tetragonal Na<sub>2</sub>BaSiS<sub>4</sub> (I-42m, no. 121); r²SCAN+rVV10 shifted to the HSE06 gap; direct-transition absorption onset at α = 1 × 10⁴ cm⁻¹ 4.81 eV; computed energy difference ΔE (absorption onset minus band gap) 0.83 eV; direct-transition absorption onset at α = 10 × 10⁴ cm⁻¹ 4.95 eV; direct-transition absorption coefficient α(589 nm) 0.00 per μm; ideal solar cell efficiency η (thickness L = 0.5 μm, direct absorption) 0.0 %
monoclinic Rb<sub>3</sub>CeTb<sub>2</sub>S<sub>6</sub> (C2/m, no. 12); r²SCAN+rVV10 shifted to the HSE06 gap (remark: 4f levels left out); direct-transition absorption onset at α = 1 × 10⁴ cm⁻¹ 3.16 eV; computed energy difference ΔE (absorption onset minus band gap) 0.24 eV; direct-transition absorption onset at α = 10 × 10⁴ cm⁻¹ 5.40 eV; direct-transition absorption coefficient α(589 nm) 0.00 per μm; ideal solar cell efficiency η (thickness L = 0.5 μm, direct absorption) 2.7 %
monoclinic BeBrF (P2<sub>1</sub>/c, no. 14); r²SCAN+rVV10 shifted to the HSE06 gap; direct-transition absorption onset at α = 1 × 10⁴ cm⁻¹ 7.14 eV; computed energy difference ΔE (absorption onset minus band gap) 0.29 eV; direct-transition absorption onset at α = 10 × 10⁴ cm⁻¹ 7.70 eV; direct-transition absorption coefficient α(589 nm) 0.00 per μm; ideal solar cell efficiency η (thickness L = 0.5 μm, direct absorption) 0.0 %
monoclinic Ni(IO<sub>3</sub>)<sub>2</sub> (P2<sub>1</sub>, no. 4); r²SCAN shifted to the HSE06 gap; direct-transition absorption onset at α = 1 × 10⁴ cm⁻¹ 4.44 eV; computed energy difference ΔE (absorption onset minus band gap) 0.09 eV; direct-transition absorption onset at α = 10 × 10⁴ cm⁻¹ 5.02 eV; direct-transition absorption coefficient α(589 nm) 0.00 per μm; ideal solar cell efficiency η (thickness L = 0.5 μm, direct absorption) 0.0 %
orthorhombic RbPdAlF<sub>6</sub> (Pnma, no. 62); r²SCAN shifted to the HSE06 gap; direct-transition absorption onset at α = 1 × 10⁴ cm⁻¹ 4.16 eV; computed energy difference ΔE (absorption onset minus band gap) 0.47 eV; direct-transition absorption onset at α = 10 × 10⁴ cm⁻¹ 4.22 eV; direct-transition absorption coefficient α(589 nm) 0.00 per μm; ideal solar cell efficiency η (thickness L = 0.5 μm, direct absorption) 0.1 %
triclinic RaGa<sub>2</sub>SiS<sub>6</sub> (P1, no. 1); r²SCAN shifted to the HSE06 gap; direct-transition absorption onset at α = 1 × 10⁴ cm⁻¹ 4.39 eV; computed energy difference ΔE (absorption onset minus band gap) 0.39 eV; direct-transition absorption onset at α = 10 × 10⁴ cm⁻¹ 4.62 eV; direct-transition absorption coefficient α(589 nm) 0.00 per μm; ideal solar cell efficiency η (thickness L = 0.5 μm, direct absorption) 0.0 %
monoclinic CuMo<sub>2</sub>O<sub>7</sub> (P2/c, no. 13); r²SCAN shifted to the HSE06 gap; direct-transition absorption onset at α = 1 × 10⁴ cm⁻¹ 3.70 eV; computed energy difference ΔE (absorption onset minus band gap) 0.15 eV; direct-transition absorption onset at α = 10 × 10⁴ cm⁻¹ 3.89 eV; direct-transition absorption coefficient α(589 nm) 0.00 per μm; ideal solar cell efficiency η (thickness L = 0.5 μm, direct absorption) 0.7 %
orthorhombic C<sub>12</sub>H<sub>12</sub>NaO<sub>12</sub>Tb (C222<sub>1</sub>, no. 20); r²SCAN+rVV10 shifted to the HSE06 gap (remark: 4f levels left out); direct-transition absorption onset at α = 1 × 10⁴ cm⁻¹ 4.48 eV; computed energy difference ΔE (absorption onset minus band gap) 0.71 eV; direct-transition absorption onset at α = 10 × 10⁴ cm⁻¹ 4.52 eV; direct-transition absorption coefficient α(589 nm) 0.00 per μm; ideal solar cell efficiency η (thickness L = 0.5 μm, direct absorption) 0.0 %
triclinic C<sub>11</sub>H<sub>23</sub>N<sub>3</sub>OS<sub>2</sub> (P-1, no. 2); r²SCAN+rVV10 shifted to the HSE06 gap; direct-transition absorption onset at α = 1 × 10⁴ cm⁻¹ 4.01 eV; computed energy difference ΔE (absorption onset minus band gap) 0.02 eV; direct-transition absorption onset at α = 10 × 10⁴ cm⁻¹ 4.60 eV; direct-transition absorption coefficient α(589 nm) 0.00 per μm; ideal solar cell efficiency η (thickness L = 0.5 μm, direct absorption) 0.0 %
YAlH6 (R-3m); r²SCAN shifted to the HSE06 gap; direct-transition absorption onset at α = 1 × 10⁴ cm⁻¹ 3.77 eV; computed energy difference ΔE (absorption onset minus band gap) 0.70 eV; direct-transition absorption onset at α = 10 × 10⁴ cm⁻¹ 4.11 eV; direct-transition absorption coefficient α(589 nm) 0.00 per μm; ideal solar cell efficiency η (thickness L = 0.5 μm, direct absorption) 0.3 %
AgMnP2O7 (P21/c); r²SCAN+U shifted to the HSE06 gap; direct-transition absorption onset at α = 1 × 10⁴ cm⁻¹ 2.91 eV; computed energy difference ΔE (absorption onset minus band gap) 0.09 eV; direct-transition absorption onset at α = 10 × 10⁴ cm⁻¹ 3.05 eV; direct-transition absorption coefficient α(589 nm) 0.00 per μm; ideal solar cell efficiency η (thickness L = 0.5 μm, direct absorption) 5.8 %
monoclinic Ag<sub>3</sub>ZrF<sub>7</sub> (Cm, no. 8); r²SCAN shifted to the HSE06 gap; direct-transition absorption onset at α = 1 × 10⁴ cm⁻¹ 3.92 eV; computed energy difference ΔE (absorption onset minus band gap) 0.36 eV; direct-transition absorption onset at α = 10 × 10⁴ cm⁻¹ 4.72 eV; direct-transition absorption coefficient α(589 nm) 0.00 per μm; ideal solar cell efficiency η (thickness L = 0.5 μm, direct absorption) 0.3 %
orthorhombic Rb<sub>2</sub>AgBaCl<sub>5</sub> (Cmc2<sub>1</sub>, no. 36); r²SCAN+rVV10 shifted to the HSE06 gap; direct-transition absorption onset at α = 1 × 10⁴ cm⁻¹ 4.62 eV; computed energy difference ΔE (absorption onset minus band gap) 0.05 eV; direct-transition absorption onset at α = 10 × 10⁴ cm⁻¹ 6.63 eV; direct-transition absorption coefficient α(589 nm) 0.00 per μm; ideal solar cell efficiency η (thickness L = 0.5 μm, direct absorption) 0.0 %
triclinic C<sub>12</sub>H<sub>17</sub>Cl<sub>3</sub>N<sub>2</sub>Pd (P-1, no. 2); r²SCAN+rVV10 shifted to the HSE06 gap; direct-transition absorption onset at α = 1 × 10⁴ cm⁻¹ 3.97 eV; computed energy difference ΔE (absorption onset minus band gap) 0.02 eV; direct-transition absorption onset at α = 10 × 10⁴ cm⁻¹ 4.15 eV; direct-transition absorption coefficient α(589 nm) 0.00 per μm; ideal solar cell efficiency η (thickness L = 0.5 μm, direct absorption) 0.0 %
monoclinic KTlSiSeS<sub>2</sub> (C2/m, no. 12); r²SCAN+rVV10 shifted to the HSE06 gap; direct-transition absorption onset at α = 1 × 10⁴ cm⁻¹ 3.06 eV; computed energy difference ΔE (absorption onset minus band gap) 0.38 eV; direct-transition absorption onset at α = 10 × 10⁴ cm⁻¹ 3.46 eV; direct-transition absorption coefficient α(589 nm) 0.00 per μm; ideal solar cell efficiency η (thickness L = 0.5 μm, direct absorption) 3.5 %
Y2SiO4Se (Pbcm); r²SCAN shifted to the HSE06 gap; direct-transition absorption onset at α = 1 × 10⁴ cm⁻¹ 3.74 eV; computed energy difference ΔE (absorption onset minus band gap) 0.13 eV; direct-transition absorption onset at α = 10 × 10⁴ cm⁻¹ 3.86 eV; direct-transition absorption coefficient α(589 nm) 0.00 per μm; ideal solar cell efficiency η (thickness L = 0.5 μm, direct absorption) 0.5 %
rhombohedral Cs<sub>3</sub>Tb<sub>2</sub>Br<sub>9</sub> (R-3c, no. 167); r²SCAN+rVV10 shifted to the HSE06 gap (remark: 4f levels left out); direct-transition absorption onset at α = 1 × 10⁴ cm⁻¹ 5.33 eV; computed energy difference ΔE (absorption onset minus band gap) 0.22 eV; direct-transition absorption onset at α = 10 × 10⁴ cm⁻¹ 5.40 eV; direct-transition absorption coefficient α(589 nm) 0.00 per μm; ideal solar cell efficiency η (thickness L = 0.5 μm, direct absorption) 0.0 %
monoclinic FrLi<sub>5</sub>(BO<sub>3</sub>)<sub>2</sub> (C2/c, no. 15); r²SCAN shifted to the HSE06 gap; direct-transition absorption onset at α = 1 × 10⁴ cm⁻¹ 5.96 eV; computed energy difference ΔE (absorption onset minus band gap) 1.10 eV; direct-transition absorption onset at α = 10 × 10⁴ cm⁻¹ 7.66 eV; direct-transition absorption coefficient α(589 nm) 0.00 per μm; ideal solar cell efficiency η (thickness L = 0.5 μm, direct absorption) 0.0 %
rhombohedral CsAuBr2 (No. 166); r²SCAN+rVV10 shifted to the HSE06 gap; direct-transition absorption onset at α = 1 × 10⁴ cm⁻¹ 5.05 eV; computed energy difference ΔE (absorption onset minus band gap) 0.56 eV; direct-transition absorption onset at α = 10 × 10⁴ cm⁻¹ 5.81 eV; direct-transition absorption coefficient α(589 nm) 0.00 per μm; ideal solar cell efficiency η (thickness L = 0.5 μm, direct absorption) 0.0 %
orthorhombic RbK2AgO2 (No. 58); r²SCAN shifted to the HSE06 gap; direct-transition absorption onset at α = 1 × 10⁴ cm⁻¹ 3.53 eV; computed energy difference ΔE (absorption onset minus band gap) 0.52 eV; direct-transition absorption onset at α = 10 × 10⁴ cm⁻¹ 4.23 eV; direct-transition absorption coefficient α(589 nm) 0.00 per μm; ideal solar cell efficiency η (thickness L = 0.5 μm, direct absorption) 1.1 %
trigonal CsGaVF<sub>6</sub> (P312, no. 149); r²SCAN+U shifted to the HSE06 gap; direct-transition absorption onset at α = 1 × 10⁴ cm⁻¹ 4.75 eV; computed energy difference ΔE (absorption onset minus band gap) 1.65 eV; direct-transition absorption onset at α = 10 × 10⁴ cm⁻¹ 8.92 eV; direct-transition absorption coefficient α(589 nm) 0.00 per μm; ideal solar cell efficiency η (thickness L = 0.5 μm, direct absorption) 0.3 %
rhombohedral Y<sub>2</sub>SeF<sub>4</sub> (R-3m, no. 166); r²SCAN shifted to the HSE06 gap; direct-transition absorption onset at α = 1 × 10⁴ cm⁻¹ 4.30 eV; computed energy difference ΔE (absorption onset minus band gap) 0.04 eV; direct-transition absorption onset at α = 10 × 10⁴ cm⁻¹ 4.66 eV; direct-transition absorption coefficient α(589 nm) 0.00 per μm; ideal solar cell efficiency η (thickness L = 0.5 μm, direct absorption) 0.0 %
rhombohedral RbTl<sub>2</sub>In<sub>3</sub>F<sub>12</sub> (R-3m, no. 166); r²SCAN shifted to the HSE06 gap; direct-transition absorption onset at α = 1 × 10⁴ cm⁻¹ 5.36 eV; computed energy difference ΔE (absorption onset minus band gap) 0.16 eV; direct-transition absorption onset at α = 10 × 10⁴ cm⁻¹ 5.64 eV; direct-transition absorption coefficient α(589 nm) 0.00 per μm; ideal solar cell efficiency η (thickness L = 0.5 μm, direct absorption) 0.0 %
monoclinic LiAlTeSe (Cc, no. 9); r²SCAN+rVV10 shifted to the HSE06 gap; direct-transition absorption onset at α = 1 × 10⁴ cm⁻¹ 3.81 eV; computed energy difference ΔE (absorption onset minus band gap) 0.51 eV; direct-transition absorption onset at α = 10 × 10⁴ cm⁻¹ 4.05 eV; direct-transition absorption coefficient α(589 nm) 0.00 per μm; ideal solar cell efficiency η (thickness L = 0.5 μm, direct absorption) 0.3 %
orthorhombic SrMgO<sub>2</sub> (Pnma, no. 62); r²SCAN shifted to the HSE06 gap; direct-transition absorption onset at α = 1 × 10⁴ cm⁻¹ 5.32 eV; computed energy difference ΔE (absorption onset minus band gap) 0.07 eV; direct-transition absorption onset at α = 10 × 10⁴ cm⁻¹ 6.11 eV; direct-transition absorption coefficient α(589 nm) 0.00 per μm; ideal solar cell efficiency η (thickness L = 0.5 μm, direct absorption) 0.0 %
rhombohedral Na<sub>2</sub>LiRhCl<sub>6</sub> (R3, no. 146); r²SCAN shifted to the HSE06 gap; direct-transition absorption onset at α = 1 × 10⁴ cm⁻¹ 3.72 eV; computed energy difference ΔE (absorption onset minus band gap) 0.03 eV; direct-transition absorption onset at α = 10 × 10⁴ cm⁻¹ 3.82 eV; direct-transition absorption coefficient α(589 nm) 0.00 per μm; ideal solar cell efficiency η (thickness L = 0.5 μm, direct absorption) 0.5 %
tetragonal RaFeCl<sub>4</sub> (I4<sub>1</sub>22, no. 98); r²SCAN+U+rVV10 shifted to the HSE06 gap; direct-transition absorption onset at α = 1 × 10⁴ cm⁻¹ 4.04 eV; computed energy difference ΔE (absorption onset minus band gap) 0.39 eV; direct-transition absorption onset at α = 10 × 10⁴ cm⁻¹ 5.53 eV; direct-transition absorption coefficient α(589 nm) 0.00 per μm; ideal solar cell efficiency η (thickness L = 0.5 μm, direct absorption) 0.0 %
monoclinic Zr(PO<sub>4</sub>)F (C2/c, no. 15); r²SCAN shifted to the HSE06 gap; direct-transition absorption onset at α = 1 × 10⁴ cm⁻¹ 6.28 eV; computed energy difference ΔE (absorption onset minus band gap) 0.14 eV; direct-transition absorption onset at α = 10 × 10⁴ cm⁻¹ 6.45 eV; direct-transition absorption coefficient α(589 nm) 0.00 per μm; ideal solar cell efficiency η (thickness L = 0.5 μm, direct absorption) 0.0 %
rhombohedral AgBi(SO<sub>4</sub>)<sub>2</sub> (R-3, no. 148); r²SCAN shifted to the HSE06 gap; direct-transition absorption onset at α = 1 × 10⁴ cm⁻¹ 5.71 eV; computed energy difference ΔE (absorption onset minus band gap) 0.57 eV; direct-transition absorption onset at α = 10 × 10⁴ cm⁻¹ 5.90 eV; direct-transition absorption coefficient α(589 nm) 0.00 per μm; ideal solar cell efficiency η (thickness L = 0.5 μm, direct absorption) 0.0 %
rhombohedral ZnTi(SO<sub>4</sub>)<sub>3</sub> (R3c, no. 161); r²SCAN shifted to the HSE06 gap; direct-transition absorption onset at α = 1 × 10⁴ cm⁻¹ 4.14 eV; computed energy difference ΔE (absorption onset minus band gap) 0.04 eV; direct-transition absorption onset at α = 10 × 10⁴ cm⁻¹ 4.26 eV; direct-transition absorption coefficient α(589 nm) 0.00 per μm; ideal solar cell efficiency η (thickness L = 0.5 μm, direct absorption) 0.0 %
NdOI (P4/nmm); r²SCAN+rVV10 shifted to the HSE06 gap (remark: 4f levels left out); direct-transition absorption onset at α = 1 × 10⁴ cm⁻¹ 5.22 eV; computed energy difference ΔE (absorption onset minus band gap) 0.55 eV; direct-transition absorption onset at α = 10 × 10⁴ cm⁻¹ 5.28 eV; direct-transition absorption coefficient α(589 nm) 0.00 per μm; ideal solar cell efficiency η (thickness L = 0.5 μm, direct absorption) 0.0 %
rhombohedral Na<sub>2</sub>Hf(OH)<sub>6</sub> (R-3, no. 148); r²SCAN+rVV10 shifted to the HSE06 gap; direct-transition absorption onset at α = 1 × 10⁴ cm⁻¹ 6.57 eV; computed energy difference ΔE (absorption onset minus band gap) 0.03 eV; direct-transition absorption onset at α = 10 × 10⁴ cm⁻¹ 7.52 eV; direct-transition absorption coefficient α(589 nm) 0.00 per μm; ideal solar cell efficiency η (thickness L = 0.5 μm, direct absorption) 0.0 %